Simulation summary

bare TiN(100) vs. amorphous SiO₂ (4.1 OH nm⁻²), initial uptake of hydridodimethylaluminium with no inhibitor, precursor partial pressure 10 Pa by transition-state theory on rev-vdW-DF2//r²SCAN+rVV10 (no better than guessing on published processes) (remark: this method missed its lab check on sticking probabilities; first steps on ideal surfaces, not a film's selectivity; one patch of a glass that a learned potential made; the slab has a lower form; this approach missed its lab check on selectivity; uptake on TiN(100) may be too high) -> base-10 logarithm of the TiN(100)-to-SiO₂ uptake rate ratio at 150 °C 0.0, base-10 logarithm of the TiN(100)-to-SiO₂ uptake rate ratio at 250 °C 0.0